Calculated properties

formula & symmetry & system & method & remark & quadrupole coupling eQVzz/h of ⁶⁹Ga [MHz] & net spin on the atom (in its Voronoi cell) [electrons] \\
\hline
wurtzite GaN & P6_3mc, No. 186 & (Li(Ga)–As(N)) defect complex, charge +1, spin 1/2, about C1 symmetry, nucleus: Ga with 4 N at 1.93 to 1.97 Å and 1 Li at 2.58 Å, 4.12 Å from the atom with the most spin & DD-PBE0 on HSE06 geometries & a lower, rearranged state exists & 7.79 & 0.003 \\